Formula; Symmetry; Functional; Remark; Result
CaTcIrSi2; I-4m2; r²SCAN; -; "average Bader volume of Ca 12.8 Å3; average Bader volume of Tc 19.6 Å3; average Bader volume of Ir 24.1 Å3; average Bader volume of Si 14.6 Å3"
PdRuTe4; P21/c; r²SCAN; -; N(E_F) 0.72 per eV per atom
SrPtCu; Imma, orthorhombic; r²SCAN; -; average volume per atom 19.1 Å³/atom
C2H8N2S2Zn2; Pbca, orthorhombic; r2SCAN+rVV10; -; "electron m* (∥ a) 0.32 m₀; electron effective mass along the c axis 0.38 m₀; electron effective mass along [010] 0.95 m₀"
LaIrPtSn2; P4/nmm, tetragonal; r²SCAN; -; "interband imaginary permittivity ε″ at 3 eV 8.8; interband imaginary permittivity ε″ at 5 eV 7.9"
Tl3Mg2PaS6; C2/m, monoclinic; r²SCAN; -; formation energy -1.28 eV atom⁻¹
MnFePd4; Cmmm, orthorhombic; r²SCAN; metallic, and in good metals electrons carry most of the heat; "Pugh ratio (K/G) 2.74; P-wave velocity V_P 4.85 km s⁻¹; transverse sound velocity 2.41 km s⁻¹; Debye sound velocity v_D 2.70 km s⁻¹; T_D 330 K; minimum lattice thermal conductivity 0.90 W m-1 K-1"
C19H17NaO19Zn3; P1; r2SCAN+rVV10 shifted to the HSE06 gap; -; "RI (long-wavelength limit) 1.72; clamped-ion dielectric permittivity ε(∞) 2.94; index of refraction n for 589 nm light 1.75; static electronic birefringence 0.291; Δn(589 nm) 0.325; Abbe number 26"
CuAu-ordered CuInTe2; P-4m2, tetragonal; r2SCAN+rVV10; -; "average partial charge on copper by Bader partitioning 0.21 e; average partial charge on indium by Bader partitioning 0.80 e; average partial charge on tellurium by Bader partitioning -0.51 e"
C4H4O4; Pc, monoclinic; r2SCAN+rVV10; -; formation energy -0.70 eV atom⁻¹
HfNi4Au; F-43m, cubic; r²SCAN; -; "reflectance at a wavelength of 450 nm 45 %; reflectance at a wavelength of 550 nm 62 %; reflectance at a wavelength of 633 nm 66 %; reflectance at a wavelength of 650 nm 66 %"
Li2AgBr2Cl; Cmc21, orthorhombic; r2SCAN+rVV10; -; "electron effective mass along the c axis 0.43 m₀; electron m* (∥ a) 0.44 m₀; electron effective mass along [010] 0.45 m₀"